DFT results

Within PBE, PbSi4C5 (space group R3m) is found to have a volume of 12.0 Å³ per atom. Within r²SCAN, MgZn2-type ScOs2 (+1.5% uniaxial strain along [1-100]) is found to have a volume of 16.6 Å³ per atom.